With DFT-PBEsol, we obtain for Hf6SnGeN2 in C2/m (2 + 2 superlattice) a heat of formation of -1.16 eV atom⁻¹. Calculations on B19 PtNb with DFT (LDA) (remark: doubtful: it includes the strain energy of another functional's geometry) yield a heat of formation of -0.65 eV atom⁻¹. Calculations on GaCo<sub>2</sub>Ge in Fm-3m, No. 225 with DFT-PBEsol yield a heat of formation of -0.23 eV atom⁻¹. With r2SCAN+rVV10, we obtain for antiperovskite SnCa<sub>3</sub>O in Pm-3m, No. 221 (remark: doubtful: it includes the strain energy of another functional's geometry) a heat of formation of -1.84 eV atom⁻¹.